Calculations on ZrRh4Ga3 (R-3m) (+2% biaxial strain in the (0001) plane, other dimensions held) with BEEF-vdW yield a DOS within ~0.2 eV of EF of 0.613 states/eV per atom.